Calculated properties

formula	symmetry	theory	volume per atom [Å3/atom]
Ba2PdPtH8	C2/m	MS1	14